Compound; Case; Theory; Remark; Arrhenius E_des for intact molecular desorption at 250 °C [eV]; Common logarithm of k_des in s⁻¹ for the molecularly adsorbed species leaving intact at 150 °C; Common logarithm of k_des in s⁻¹ for the molecularly adsorbed species leaving intact at 250 °C; Common logarithm of k_des in s⁻¹ for the molecularly adsorbed species leaving intact at 350 °C; Common logarithm of k_des in s⁻¹ for the molecularly adsorbed species leaving intact at 450 °C
model SiOCH: methylated a-SiO2, 2.8 Si-CH3 nm⁻², 1.4 OH nm⁻²; diethyl sulfide adsorbed, 1.45 nm² cell; transition-state theory on HSE06-D3(BJ)//r²SCAN+rVV10; "not checked against measurements; one patch of a glass that a learned potential made; the slab may have a lower form"; 0.69; 8.2; 9.8; 10.9; 11.6